Simulation summary

Within ωB97M-V//r2SCAN+rVV10, the etch step (*O)3SiF + HF(g) + H2O(g) → (*O)2SiF2 + *OH + H2O(g) (HF breaking the Si-O back bond, with H2O as the proton's relay) on hydroxylated α-cristobalite SiO2(101) with 4.9 single silanols per nm² (1.63 nm² slab cell) (remark: not checked against measurements) is found to have a co-adsorption energy of both molecules before reaction (negative if bound) of -1.19 eV, a reaction energy (from the separated reactants to the separated products) of 0.15 eV, a reaction energy (from the separated reactants to the separated products, at the best site found) of -0.42 eV and a reaction energy (from the separated reactants to the adsorbed products, before desorption) of -0.37 eV.

Within ωB97X-D3(BJ), gaseous CF2BrI⁺ (doublet, cation of: bromodifluoroiodomethane) is found to have a zero-point energy of 0.320 eV, a lowest harmonic wavenumber of 145 cm-1 and a highest harmonic wavenumber of 1312 cm-1.

Within PBE0-D3(BJ)//ωB97X-D3(BJ), dissociative electron ionisation of an isolated PH(NH2) molecule giving neutral P(NH2), H⁺ and 2 outgoing electrons (remark: not checked against measurements; a structure keeps a stray imaginary mode; a ground state's spin is unsure) is found to have a thermochemical threshold energy at 0 K of 16.79 eV.

the transition state of the gas-phase reaction C6H5NH2 + SiH(OSiH3)3 → H2 + Si(OSiH3)3(NHC6H5) (singlet path; second reactant: a molecular model of a hydride; surface modeled: silica) was studied in ωB97X-D3(BJ), where its Si-N distance (forming bond) equals 1.86 Å and its Si-N Mayer bond order (forming bond) equals 0.78.

the Ti–Fe pair (neutral atoms, isolated) (spin treatment: unrestricted, state: lowest found) was studied in scalar-relativistic Hartree-Fock (remark: unlike r2SCAN's), where its net number of unpaired spins (0.45 Å apart) equals 4.

the dissociation of adsorbed CCHCHC to adsorbed CHCHC and C on the Al termination of γ-TiAl(110) was studied in harmonic transition-state theory on RPBE//rev-vdW-DF2, where its log10 of the forward rate constant in s⁻¹ (200 °C) equals -3.1, its log10 of the forward rate constant in s⁻¹ (300 °C) equals -0.4, its log10 of the forward rate constant in s⁻¹ (400 °C) equals 1.6 and its log10 of the backward rate constant in s⁻¹ (300 °C, per site at unit coverages) equals 5.1.

Within r2SCAN+rVV10, polar o-Hf0.5Zr0.5O2 with 6.25% of the cations replaced by Sc and 1.56% of the O sites left vacant as compensation ((111) film, εxx = εyy = 0%, single SQS cell (Hf15Zr15Sc2O63)) is found to have a volume per cation site of 33.51 Å³, a mean polar displacement of the anions from their fluorite sites of 0.271 Å and a mean in-plane stress (positive if tensile) of 0.1 GPa.

Within HSE, monoclinic (P21/c) ZrO2 with Dy on 6.25% of the cation sites and compensating vacancies on 1.56% of the O sites (stress-free, one quasi-random Zr30Dy2O63 cell) is found to have a mean static permittivity (at fixed strain) of 19.0, a lowest principal static permittivity (at fixed strain) of 16.5, a middle principal static permittivity (at fixed strain) of 19.5 and a highest principal static permittivity (at fixed strain) of 21.1.

Within r2SCAN+rVV10//rev-vdW-DF2, the surface step CoCl2* + H* → CoCl* + HCl* on the Al/Co-terminated (110) face of CoAl (remark: the same calculation in rev-vdW-DF2 missed its lab check; the energy of spin polarization is rev-vdW-DF2's; the program warned about an electronic state; may be too high, as its change with spin is borrowed; the slab's lower magnetic state isn't used) is found to have an activation barrier from the separately adsorbed reactants of 2.53 eV.

dissociative electron ionisation of an isolated AlOCl2 molecule giving neutral AlOCl, Cl⁺ and 2 outgoing electrons was studied in r2SCAN-D4//ωB97X-D3(BJ) (remark: not checked against measurements), where its thermochemical threshold energy at 0 K equals 16.40 eV.

an uncharged 180° domain wall in a CuInP2S6-type monolayer of CuInP2Se6 (at +4% biaxial strain, started between two rows of mobile ions, two walls per 4 cells) was studied in GGA-PBEsol (remark: not checked against measurements; the wall may be at a saddle, and functionals differ widely), where its wall energy (negative if stripes are preferred) equals -12.61 meV/Å, its wall width (from the steepest gradient between rows) equals 5.7 Å and its peak polar displacement between the walls as a share of the uniform layer's equals 1.04.

Within scalar-relativistic Hartree-Fock, the Cr–Sn pair (neutral atoms, isolated) (spin treatment: unrestricted, state: lowest found) (remark: unlike r2SCAN's) is found to have a net number of unpaired spins (2.4 Å apart) of 8.

Within r2SCAN ΔSCF, an O atom (neighbours Ga at 1.87 Å (which has 4 O), Zn at 1.96 Å (4 O), In at 2.21 Å (6 O), In at 2.59 Å (6 O)) in amorphous In-Ga-Zn-O (In:Ga:Zn = 2:1:1) (quenched sample no. 7, free of defects) (remark: not checked against measurements; a learned potential made the glass) is found to have a core-level O 1s binding-energy shift (relative to its element's mean in the defect-free film) of 0.19 eV.

Within r2SCAN on r2SCAN+rVV10 geometries, a N-site vacancy defect within a 180° ferroelectric domain wall lying in the (11-20) plane of wurtzite AlN (one defect of charge +1 per 107 Å² of armchair inversion boundary) (remark: not checked against measurements; uncorrected for its images' field, which can attract the wall) is found to have a binding energy to the wall (positive if they attract) of 0.217 eV and a size of its energy difference between the two domains of 0.000 eV.

Within B2GP-PLYP-D3(BJ)//ωB97X-D3(BJ), ion-pair dissociation of gaseous YF into Y⁺ and F⁻ by electron impact (remark: not checked against measurements; a ground state's spin is unsure) is found to have a thermochemical threshold energy at 0 K of 9.69 eV.

The reaction [C5H7O2]* + MoCl5 → Cl* + [C5H7O2]MoCl4* at a full inhibitor layer of acetylacetone (enol) (bound by Hacac → C5H7O2* + ½ H2; 2.7 per nm²) on bare Co(0001) (1.47 nm² cell) was studied in r2SCAN+rVV10 (remark: not checked against measurements), where its reaction energy (from the separated reactants to the adsorbed products) equals -1.86 eV.

Within r²SCAN, an O atom (neighbours Zn at 1.94 Å (which has 3 O), Zn at 1.98 Å (4 O), Zn at 2.01 Å (3 O), Zn at 2.04 Å (5 O); 2.34 Å from the defect) at an O vacancy (charge +1; the missing O was bonded to 1 In, 1 Ga and 2 Zn; nearest metals Zn at 1.6 Å, Ga at 1.9 Å, Zn at 2.3 Å, In at 3.0 Å and Ga at 3.2 Å) in InGaZnO4 with an amorphous structure (remark: not checked against measurements; a learned potential made the glass; the structure isn't a minimum in HSE06; this form is never the stable one in HSE06) is found to have an isotropic ¹⁷O hyperfine coupling of -72.3 MHz, a principal ¹⁷O hyperfine value (smallest in size) of -63.5 MHz, a principal ¹⁷O hyperfine value (middle in size) of -63.9 MHz and a principal ¹⁷O hyperfine value (largest in size) of -89.5 MHz.

Within TASK, interstitial H near the Si(001)/Al2O3 interface (0.2 Å into the Si from interface 2, the lower (001) face of Si against Al2O3, bonded to 1 O at charge +1, bonded to 1 Si at charge -1) (remark: one site in one model; one charge is only metastable; the same calculation in HSE06 missed its lab check) is found to have a transition level above valence band of Si (0/-1) of -0.41 eV.

wurtzite GaN with Zn on 4.17% of the cation sites and Ta on 2.08% of the cation sites (stress-free, one quasi-random Ga45Zn2TaN48 cell) was studied in LDA (remark: the same calculation in r2SCAN+rVV10 missed its lab check), where its optical permittivity perpendicular to c equals 5.80 and its optical permittivity along c equals 6.02.

XeF2 adsorbed on a bare Cu2O(111) slab (coverage 0.81 per nm², reacted: split into Xe (on Cu) and 2 × F (on Cu), 2 Xe-F bonds opened) was studied in r2SCAN+rVV10 (remark: the gap nearly closes, so it's sensitive to the cell and method; distant slab atoms move, so it may depend on the cell's size; the surface is metastable, as it has a lower form), where its nonlocal dispersion term of the adsorption energy equals -0.25 eV.

Within PBEsol ΔSCF on r2SCAN+rVV10 geometries, a Cl atom (in Cl3Ti; bonded to Ti, and to Hf of the surface) of reacted TiCl4 (split into Cl3Ti (on Hf and O) and Cl (on Hf)) on bare (001) surface of monoclinic HfO2 (coverage 0.95 × 10¹⁴ cm⁻²) (remark: not checked against measurements; the surface is metastable, as it has a lower form; other products may be lower) is found to have a core-level Cl 2p3/2 binding-energy shift (relative to Cl bonded to Ti in gaseous TiCl4) of -1.45 eV.

Within RPBE//rev-vdW-DF2, the reaction Ti(CH3)2Cp2* → Ti(CH3)Cp2* + CH3* on Si-terminated C49-TiSi2(021) (axes a < c < b) (remark: only an estimate, as no saddle converged) is found to have an activation barrier from the adsorbed reactant of 0.70 eV and an energy of the transition state relative to the gas-phase reactant of 0.70 eV.

Within r2SCAN ΔSCF, an In atom (with a share of the trapped electrons; neighbours O at 2.02, 2.12 and 2.19 Å; nearest metal Ga at 2.54 Å; 2.08 Å from the defect) at an O vacancy (charge 0; the missing O was bonded to 1 In and 2 Ga; nearest metals Ga at 1.4 Å, Ga at 2.0 Å, In at 2.1 Å, Ga at 3.4 Å and Ga at 3.4 Å) in a-InGaO (In:Ga = 1:2) (remark: not checked against measurements; a learned potential made the glass) is found to have a core-level In 3d binding-energy shift (relative to its element's mean in the defect-free film) of -0.30 eV.

Within r2SCAN+rVV10, Co_{Al} in In3AlAs4 in P-43m (alloy with ordered site occupancies) (remark: this charge state isn't settled) is found to have a distance from the Co atom to its nearest neighbour, As (charge 0) of 2.37 Å and a displacement of the Co atom from the lattice site (charge 0) of 0.01 Å.